DFT results

r2SCAN meta-GGA run on Ni3Sn2Bi2 (C2/m) finished: volume = 19 Å³/atom
DFT-LDA run on TiSi (Cmmm) finished: formation energy = -0.6 eV/atom [measured: TiSi (orthorhombic, Pnma): formation enthalpy -39.2 kcal/mol]